Calculated properties

r2SCAN meta-GGA predicts that ScCo2C (P6222, hexagonal) has a near-Fermi-level density of states (DOS, window half-width ≈ 0.4 eV) of 0.814 states/eV per atom.
HISS gives the point defect Cd_Ag (site 3 of 3) in ZrAg5 (P4/mmm, tetragonal) (1 out of 20) a near-Fermi-level density of states (DOS, window half-width ≈ 0.4 eV) of 0.443 states/eV per atom.
DFT (PBEsol) gives a neutral Al interstitial in Mn2Al3Si2 (Cm) (35-atom cell) a near-Fermi-level density of states (DOS, window half-width ≈ 0.4 eV) of 0.444 states/eV per atom, a total spin magnetic moment of the cell of 0.000 Bohr magnetons and a highest spin moment of any atom of 0.000 Bohr magnetons.
r²SCAN+D3(BJ)+SOC gives the point defect Ge_Ga in TiPt2Ga (Pmmn, orthorhombic) (1 out of 8) a near-Fermi-level density of states (DOS, window half-width ≈ 0.4 eV) of 0.522 states/eV per atom.
WC predicts that Ni substituting for Pd in PdAu2Sn3 (R-3c) (1 in 4) has a near-Fermi-level density of states (DOS, window half-width ≈ 0.4 eV) of 0.390 states/eV per atom.
HSE06 hybrid DFT predicts that the point defect Ge_Cu in SrCuO2 (Cmcm, orthorhombic) (1 out of 8) has a near-Fermi-level density of states (DOS, window half-width ≈ 0.4 eV) of 0.127 states/eV per atom.
SCAN predicts that AgAuSn2 (Pnnm, orthorhombic) has a near-Fermi-level density of states (DOS, window half-width ≈ 0.4 eV) of 0.332 states/eV per atom.
TM gives K2TaRuO6 (Fm-3m, cubic) (remark: not the ground state) a near-Fermi-level density of states (DOS, window half-width ≈ 0.4 eV) of 0.358 states/eV per atom, a spin polarisation near the Fermi level of 21.20 % and a highest spin moment of any atom of 0.988 Bohr magnetons.
WC gives ScRhGe (Pnma, orthorhombic) a near-Fermi-level density of states (DOS, window half-width ≈ 0.4 eV) of 0.493 states/eV per atom.
r²SCAN+SOC predicts that Al substituting for Si in TaNiSi (R-3m) (1 in 8) has a near-Fermi-level density of states (DOS, window half-width ≈ 0.4 eV) of 0.526 states/eV per atom.
SOGGA predicts that Ba2Pt6SnGe (C2/m, monoclinic) has a near-Fermi-level density of states (DOS, window half-width ≈ 0.4 eV) of 0.346 states/eV per atom.
DFT (PBEsol) gives the point defect V_Y× in Y3Fe4Ga4 (I-42m, tetragonal) (33 atoms/cell) a near-Fermi-level density of states (DOS, window half-width ≈ 0.4 eV) of 0.941 states/eV per atom, a spin polarisation near the Fermi level of -20.93 %, a total spin magnetic moment of the cell of 12.95 Bohr magnetons and a highest spin moment of any atom of 1.543 Bohr magnetons.
AM05 predicts that the point defect Li_Ag in beta′-AgCd (Li doping level: 25%) has a near-Fermi-level density of states (DOS, window half-width ≈ 0.4 eV) of 0.255 states/eV per atom.
HSE12 predicts that the point defect O_i× in BaMoSbO6 (P312, trigonal) (27 atoms/cell) has a near-Fermi-level density of states (DOS, window half-width ≈ 0.4 eV) of 0.090 states/eV per atom.
r2SCAN meta-GGA gives the point defect Ag_Ir in LaIrNi2 (R3m, rhombohedral) (1 out of 8) a near-Fermi-level density of states (DOS, window half-width ≈ 0.4 eV) of 0.752 states/eV per atom.
DFT-LDA gives the point defect Ga_V× in VMo3Ga2C2 (P3m1, trigonal) (32 atoms/cell) a near-Fermi-level density of states (DOS, window half-width ≈ 0.4 eV) of 0.575 states/eV per atom.
HSE06 hybrid DFT predicts that the point defect Ni_Ta in bcc Ta (1 out of 32) (remark: doubtful) has a near-Fermi-level density of states (DOS, window half-width ≈ 0.4 eV) of 0.974 states/eV per atom.
HSE06 hybrid DFT gives the point defect Mg_Pd× (site 3 of 4) in Mg2Pd9In (P4/mmm, tetragonal) (24 atoms/cell) a near-Fermi-level density of states (DOS, window half-width ≈ 0.4 eV) of 0.495 states/eV per atom.
r²SCAN+SOC predicts that HfCuSn (P63mc, hexagonal) has a near-Fermi-level density of states (DOS, window half-width ≈ 0.4 eV) of 0.341 states/eV per atom.
DFT (PBEsol) predicts that the point defect P_i× in Ca2MnPd7P3 (I-4m2, tetragonal) (26 atoms/cell) has a near-Fermi-level density of states (DOS, window half-width ≈ 0.4 eV) of 0.443 states/eV per atom, a spin polarisation near the Fermi level of 7.24 %, a total spin magnetic moment of the cell of 8.918 Bohr magnetons and a highest spin moment of any atom of 4.072 Bohr magnetons.
HSEsol gives Mg4Pt3 (R-3m, rhombohedral) a near-Fermi-level density of states (DOS, window half-width ≈ 0.4 eV) of 0.277 states/eV per atom.
HSE12s predicts that the point defect C_i× in Ru5Rh (R32, rhombohedral) (24 atoms/cell) has a near-Fermi-level density of states (DOS, window half-width ≈ 0.4 eV) of 0.710 states/eV per atom.
r2SCAN meta-GGA gives the point defect V_Ti× in TiSi4TaC6 (P3m1, trigonal) (48 atoms/cell) a near-Fermi-level density of states (DOS, window half-width ≈ 0.4 eV) of 0.216 states/eV per atom.
DFT-LDA gives sudovikovite (PtSe2) a near-Fermi-level density of states (DOS, window half-width ≈ 0.4 eV) of 0.274 states/eV per atom.